Calculated properties

Task: estimate the HSE06 result for the (001) surface of Y3Fe4Ga4 (space group I-43m) (10.9 Å film) (remark: doubtful: it includes the strain energy of another functional's geometry).
Answer: surface energy 1.40 J/m²

Q: What does r²SCAN+SOC give for the (11-20) surface of MgHf4InN2 (space group P-6m2) (8.0 Å film) (remark: doubtful: it includes the strain energy of another functional's geometry)?
A: The surface energy is 1.87 J/m².

Q: What does r²SCAN+D3(BJ)-ATM give for the Ag3AsS4(1 0 0) surface (space group I-42m, tetragonal) (14.1 Å film)?
A: The surface energy is 0.49 J/m².

Q: What does WC give for the CdZnS2(1 1 0) surface (space group Pna21, orthorhombic) (10.3 Å film) (remark: doubtful: it includes the strain energy of another functional's geometry)?
A: The surface energy is 0.77 J/m².

Task: estimate the PBEsol+D3(BJ) result for the TeSe(0 1 0) surface (space group P212121, orthorhombic) (13.1 Å film) (remark: doubtful: it includes the strain energy of another functional's geometry).
Answer: surface energy 0.57 J/m²

Task: estimate the HISS result for the Sc2Hf2N3(1 1 0) surface (space group C2/m, monoclinic) (9.1 Å film) (remark: doubtful: it includes the strain energy of another functional's geometry).
Answer: surface energy 2.54 J/m²

Task: estimate the r²SCAN+SOC result for the BaIrRhB2(1 0 0) surface (space group I-4m2, tetragonal) (5.8 Å film).
Answer: surface energy 1.62 J/m²

Q: What does SevenNet-l3i5 (machine-learned potential) give for the NbPd2(1 1 0) surface (space group I4/mmm, tetragonal) (4.7 Å film)?
A: The surface energy is 1.17 J/m².

Task: estimate the HSE06 result for the InCdTiCl6(11-20) surface (space group P312, trigonal) (6.6 Å film).
Answer: surface energy 0.09 J/m²

Task: estimate the HSE06 result for the Sr3As2(1 0 0) surface (space group Immm, orthorhombic) (11.4 Å film) (remark: doubtful: it includes the strain energy of another functional's geometry).
Answer: surface energy 0.77 J/m²

Task: estimate the r2SCAN result for the TiNiSi-type MnNiGe(0 1 0) surface (7.3 Å film).
Answer: surface energy 1.66 J/m²

Task: estimate the r2SCAN result for the V2IrC(11-20) surface (space group P63/mmc, hexagonal) (4.2 Å film).
Answer: surface energy 3.27 J/m²

Task: estimate the optB86b-vdW result for the Co2Sn3(0001) surface (space group P63/mmc, hexagonal) (18.9 Å film) (remark: doubtful: it includes the strain energy of another functional's geometry).
Answer: surface energy 0.90 J/m²

Task: estimate the HSE06 result for the YHfPt4Ga2(11-20) surface (space group P-6m2, hexagonal) (8.6 Å film) (remark: doubtful: it includes the strain energy of another functional's geometry).
Answer: surface energy 1.65 J/m²

Q: What does mBEEF give for the Pb2O3(0 0 1) surface (space group Pnma, orthorhombic) (11.7 Å film) (remark: doubtful: it includes the strain energy of another functional's geometry)?
A: The surface energy is 0.34 J/m².

Task: estimate the PET-OMat-S (machine-learned potential) result for the Hf2MnIr(1 1 0) surface (space group P4/mmm, tetragonal) (6.7 Å film).
Answer: surface energy 2.07 J/m²

Q: What does HISS give for the In2GaAlSe6(0 0 1) surface (space group C2/c, monoclinic) (10.5 Å film) (remark: doubtful: it includes the strain energy of another functional's geometry)?
A: The surface energy is 0.29 J/m².

Task: estimate the LDA result for the YCuBi2(1 0 1) surface (space group P4/nmm, tetragonal) (8.1 Å film) (remark: doubtful: it includes the strain energy of another functional's geometry).
Answer: surface energy 0.77 J/m²

Q: What does r2SCAN give for the MnCo2(0 0 1) surface (space group Cmcm, orthorhombic) (5.8 Å film) (remark: doubtful)?
A: The surface energy is 0.86 J/m².

Q: What does r²SCAN+D4 give for the Sr5N2Se2(1 1 0) surface (space group C2/m, monoclinic) (9.2 Å film)?
A: The surface energy is 0.65 J/m².

Q: What does PET-OMat-S (machine-learned potential) give for the (110) surface of Ag2CuAl4 (space group Imm2) (11.3 Å film)?
A: The surface energy is 0.64 J/m².

Task: estimate the PBEsol result for the (11-20) surface of Hf2AsP (space group P63/mmc) (5.5 Å film).
Answer: surface energy 1.92 J/m²

Q: What does MACE-MPA-0 (machine-learned potential) give for the Ca2CuFeO3Se(1 0 0) surface (space group P4/nmm, tetragonal) (7.6 Å film)?
A: The surface energy is 0.66 J/m².

Task: estimate the PET-OMAD-S (machine-learned potential) result for the Zr8Au(1 0 0) surface (space group I4/mmm, tetragonal) (9.6 Å film).
Answer: surface energy 1.83 J/m²

Task: estimate the SevenNet-0 (machine-learned potential) result for the (10-11) surface of AlB2-type ZrB2 (space group P6/mmm) (10.8 Å film).
Answer: surface energy 2.24 J/m²

Q: What does PET-OMat-S (machine-learned potential) give for the NiBiSe(0 0 1) surface (space group P213, cubic) (12.3 Å film)?
A: The surface energy is 0.39 J/m².

Q: What does PBEsol give for the Y3Ir2NiAl3(10-10) surface (space group P-62m, hexagonal) (6.0 Å film)?
A: The surface energy is 1.68 J/m².

Task: estimate the PET-OMat-S (machine-learned potential) result for the Li2TlCl3(0 1 0) surface (space group Immm, orthorhombic) (5.1 Å film).
Answer: surface energy 0.07 J/m²

Task: estimate the r2SCAN result for the LuHOSe(1 0 0) surface (space group P21/m, monoclinic) (10.1 Å film).
Answer: surface energy 0.54 J/m²

Task: estimate the r2SCAN result for the (001) surface of MgAgBi (space group P4/nmm) (20.6 Å film).
Answer: surface energy 0.30 J/m²

Task: estimate the HSE06 result for the (100) surface of ZrNb2VN4 (space group Imm2) (5.9 Å film) (remark: doubtful: it includes the strain energy of another functional's geometry).
Answer: surface energy 2.59 J/m²

Q: What does PBEsol give for the (110) surface of Mn2Sn3O8 (space group C2/m) (10.5 Å film)?
A: The surface energy is 0.99 J/m².